First-principles data

Task: estimate the HSE06 (partly with r²SCAN force constants) + T-matrix result for an iridium substitutional on indium (Ir<sub>In</sub>) in ZnInGaO<sub>4</sub> in R3m (ordered model, neutral) (remark: not checked against measurements; the real, disordered material conducts heat much less well).
Answer: ν<sub>res</sub>, lowest resonant scattering frequency of phonons, sharp or broad, from phase shifts 3.8 THz

Q: What does DFT-r2SCAN give for Pd segregant at the Ti-terminated Ir(111)/TiN(111) coincidence interface (substituting for Ir 1.2 Å from the interface plane, one solute atom per 1.02 nm², matched at 16:13 surface cells, rotated by 13.9°, TiN strained by 0.8% and 0.8%) (remark: not checked against measurements; an idealized interface, with no sites tried inside the TiN)?
A: The segregation energy relative to a substitutional site in bulk Ir (negative = favorable segregation) is -0.25 eV.

Task: estimate the r²SCAN+rVV10 result for polar orthorhombic (Pca21) ZrO2 with Ga on 6.25% of the cation sites and compensating vacancies on 1.56% of the O sites ((111) film at +1% biaxial strain, one quasi-random Zr30Ga2O63 cell, uniform polarization reversal with oxygen crossing the cation planes, through Pbcm) (remark: not checked against measurements).
Answer: ferroelectric switching energy barrier 138.0 meV per formula unit, energy of the switched state relative to the initial state, with the dopant sites unchanged 12.3 meV per formula unit, ½ΔP on switching, c-axis component 73.1 μC/cm² and out-of-plane spontaneous polarization 42.1 μC/cm²

Q: What does PBEsol on r²SCAN geometries give for Fe impurity in NbSi<sub>2</sub> in P6<sub>2</sub>22 (rich limits set by the pure elements or spontaneous vacancies, ignoring other compounds) (remark: not checked against measurements)?
A: The equilibrium activation energy for diffusion by the interstitial mechanism, relative to its most stable site (Nb-rich limit) is 2.93 eV and the equilibrium activation energy for diffusion by the interstitial mechanism, relative to its most stable site (Si-rich limit) is 3.90 eV.

Task: estimate the DFT-r2SCAN result for a tantalum substitutional on hafnium (Ta<sub>Hf</sub>) in HfZrO<sub>4</sub> in Pc (net spin 0 μB at charge +1 and 1 μB at charge 0).
Answer: ΔQ (+1/0) 1.46 amu^½ Å and largest atom displacement on changing charge state, +1/0 0.10 Å

Q: What does harmonic transition-state theory on r²SCAN+rVV10//rev-vdW-DF2 give for the reaction Al(CH3CH(CH2)CH3)3Cl* + NiCl* → Al(CH3CH(CH2)CH3)2Cl* + Ni(CH3CH(CH2)CH3)Cl* on Al-terminated NiAl(100) (remark: the same calculation in rev-vdW-DF2 missed its lab check on barriers)?
A: The lg(k<sub>f</sub>/s⁻¹) at 200 °C, site-normalised, unit coverages is 5.6, the lg(k<sub>f</sub>/s⁻¹) at 300 °C, site-normalised, unit coverages is 6.9, the lg(k<sub>f</sub>/s⁻¹) at 400 °C, site-normalised, unit coverages is 7.8 and the log10 of the reverse reaction rate per site in s⁻¹ at unit coverages and 300 °C is -2.2.

Task: estimate the HSE06+D3(BJ)//r²SCAN+rVV10 result for atomic Cr on a single ZrS<sub>2</sub> sheet (1T polytype, isolated adatom) (remark: the same calculation in r2SCAN+rVV10 missed its lab check on metal adatoms; the program warned about an electronic state; may depend on the cell and k-mesh).
Answer: E<sub>ad</sub>, free-atom reference (negative for exothermic adsorption) -2.648 eV

Task: estimate the LDA + Kubo-Greenwood on PBEsol geometries result for Ta randomly substituted for Al in CuAl<sub>2</sub> in I4/mcm (2.9 per 100 lattice sites, or 4% of the Al sites, atoms at rest, averaged over directions).
Answer: ρ<sub>0</sub> 39.1 μΩ-cm and ρ<sub>res</sub>/c (c = defect concentration) 14 μΩ cm per % of sites

Q: What does DFT-r2SCAN give for a Ga atom (bonded to 6 O; to 4 O without the defect; 3.91 Å from the defect) at an O vacancy (charge +2; the missing O was bonded to 3 Ga; nearest metals Ga at 1.6 Å, Ga at 2.5 Å, Ga at 2.7 Å, Ga at 3.2 Å and Ga at 3.3 Å) in am-Ga<sub>2</sub>O<sub>3</sub> (remark: such values missed their lab check; a learned potential made the glass)?
A: The ⁷¹Ga quadrupole coupling constant (C_Q) is 14.4 MHz and the EFG tensor asymmetry is 0.69.

Task: estimate the r²SCAN+rVV10//rev-vdW-DF2 result for the dissociation step Si<sub>2</sub>H<sub>6</sub>(ad) → 2 SiH<sub>3</sub>(ad) on Ir(111) initially covered with 3.1 × 10¹⁴ acac per cm² (1.61 nm² cell, acac: acetylacetonate) (remark: not checked against measurements; it may split as it lands; a bond is so stretched that an adsorbate may be little more than its pieces; the layer rearranges into a higher form than its reference, and a lower one may exist; the layer has a lower arrangement that the search missed; the search may have missed a lower arrangement of the layer).
Answer: reaction energy E<sub>rxn</sub>, non-interacting separate adsorbates -4.05 eV

Q: What does r²SCAN + harmonic transition-state theory give for an O vacancy near the interface of m-HfO<sub>2</sub>(001) on a-SiO<sub>2</sub> (6.0 Å into the amorphous SiO2 from interface 1, total charge 0, reaction: Si-Si + HF → Si-F + H-Si) (remark: one path at one site in one model; only H's modes are counted; no tunnelling; not checked against measurements)?
A: The forward kinetic isotope effect, k<sub>H</sub>/k<sub>D</sub>, at 125 °C is 3.6, the forward kinetic isotope effect, k<sub>H</sub>/k<sub>D</sub>, at 400 °C is 2.3, the reverse-rate isotope ratio, H over D, at T = 125 °C is 2.3 and the reverse-rate isotope ratio, H over D, at T = 400 °C is 1.8.

Q: What does DFT-PBEsol give for diffusion of the pair of substitutional O and a vacancy on N sites along the Σ13 (510)[001] symmetric tilt grain boundary in rock-salt TiN (remark: not checked against measurements)?
A: The migration energy barrier in the [001] direction is 2.37 eV, the migration energy barrier in the [1-50] direction is 3.18 eV, the lowest activation energy for migration along the boundary minus that in the bulk is -1.00 eV and the migration barrier in the easiest direction minus the bulk's, plus the segregation energy is -1.53 eV.